First-principles data

| compound | case | method | remark | result |
|---|---|---|---|---|
| acac adlayer/NiAl(110) (Al/Ni termination) | 0.94 nm² cell, acac: acetylacetonate | rev-vdW-DF2 | - | work function (4.3 per nm²) 2.58 eV; mean Bader charge per adsorbate (4.3 per nm²) -1.23 e |
| gas-phase reaction HfCl4 + SiF(OSiH3)3 → HfCl3F + SiCl(OSiH3)3 | second reactant: a molecular model of a fluoride; surface modeled: silica | ωB97X-D3(BJ) | another of the model's groups binds in the highest saddle, which may lie too low | activation entropy at 298 K and 1 bar (from separated reactants, singlet path) -214.3 J/(mol K); zero-point contribution to the activation enthalpy (from separated reactants, singlet path) 4.8 kJ/mol |
| non-polar orthorhombic (Pbcn) Hf0.5Zr0.5O2 with Gd on 6.25% of the cation sites and F on 3.12% of the anion sites | stress-free, one quasi-random Hf15Zr15Gd2O62F2 cell | r²SCAN+rVV10 | - | effective coordination number of Gd 5.9; mean bond length of Gd 2.271 Å; effective coordination number of Hf 5.8; mean bond length of Hf 2.083 Å; effective coordination number of Zr 5.7; mean bond length of Zr 2.092 Å |
| hydroxylated m-HfO₂(001) with 7.6 bridging OH/nm² | band of the O-H stretch of OH bonded to two Hf (4 modes per cell) at the reacting site before the step O-H* + HfCl4 → O-HfCl3* + HCl, cell covering 1.1 square nanometres | r²SCAN+rVV10 | - | mean length of the stretching bonds 0.961 Å; Cartesian force constant between the bond's two atoms (along the bond) 49.6 eV/Å² |